Calculated properties

We ran DFT (PBEsol) on Ba2CoPO6 [Fm-3m] (on the lattice of Sr2CoPO6) and found that its average DOS within approximately ±0.2 eV of the Fermi level is 0.384 states/eV per atom, its degree of spin polarisation around E$_F$ is -99.70 %, its Voigt–Reuss–Hill shear modulus is 110.8 GPa, its VRH Young's modulus is 288.8 GPa, its C$_{11}$ is 332.6 GPa and its C$_{12}$ is 200.8 GPa.
When NbTaZr [P3m1] is calculated with MACE-MPA-0 (machine-learned potential), the bulk modulus B$_0$ is 123 GPa.